| crystal | symmetry | system | theory | remark | calculated E_gap [eV] | expt. |
|---|---|---|---|---|---|---|
| K₄AuHCl₂ | P2/m, #10 | - | r²SCAN | - | 2.93 | - |
| IrPdAl₄ intermetallic | C2/m, #12 | - | PBEsol+DMFT | - | 0.00 | - |
| MgAg2SnSe4 | P-42m | - | MGGAC | - | 0.89 | - |
| BaSr3S4 | P4/mmm | - | evGW@r²SCAN | - | 4.52 | - |
| beryllium indium aluminum selenide BeInAlSe₄ | I4̄, #82 | - | DFT-LDA | - | 1.53 | - |
| NaYSeTe | I2₁2₁2₁, #24 | (001) biaxial strain, ε = +0.8% | HSEsol | - | 2.94 | - |
| BaCaTiSnO₆ | F4̄3m, #216 | - | vdW-DF2 | - | 2.25 | - |
| platinum nickel boride PtNiB₂ | Pmn2₁, #31 | at the lattice parameters of CoNiB₂ | optB86b-vdW | - | 0.00 | - |
| Pb₂SnSe₂Te | P3̄m1, #164 | (101̄0) biaxial strain, ε∥ = +4.5%, ε⊥ = 0 | DFT-LDA | doubtful: the gap is so narrow that the bands may be crossed or inverted | 0.12 | - |
| BaPt4O8 | R-3m | - | HSE | doubtful: a missing or small moment may come from starting with too little spin, or none | 0.00 | - |
| CdI2-type HfSe₂ | - | under uniaxial strain of +1.6% in the [11̄00] direction | HSE06+D3 | - | 1.16 | unstrained HfSe2 (P-3m1): band gap = 1.1 eV |
| LaLu₃N₂Se₂F₂ | Cm, #8 | (010) biaxial strain, ε∥ = +1%, ε⊥ = 0 | DD-r²SCANH+SOC | - | 2.94 | - |
| C6N4 | P21/c | at 1 GPa | GLLB-SC | - | 3.08 | - |
| magnesium thallium arsenide MgTlAs | P4/nmm, #129 | - | GLLB-SC | - | 0.40 | - |
| CaAg₂SiSTe₃ | Cm, #8 | - | HSE | - | 1.97 | - |
| Au2CdZn3AlGaS8 | P1 | - | HSE | - | 2.38 | - |